Simulation summary

Al$_8$As$_7$Sb (space group F-43m, #216), interstitial phosphorus, ordered alloy
functional: r2SCAN with HSE06 band edges + a polaron self-interaction correction
remark: a lower state may be missing; may be too deep; a charge may not be stable
(+/0) defect level above the top of the valence band: 0.82 eV
(+/0) defect level below the bottom of the conduction band: 0.84 eV
(0/-) defect level above the top of the valence band: 0.90 eV
(0/-) defect level below the bottom of the conduction band: 0.75 eV